Simulation summary

Crystal; Space group; Theory; net magnetic moment μ [Bohr magnetons per atom]
CsSi2BO6; Pm, #6; DFT (r2SCAN); 0.00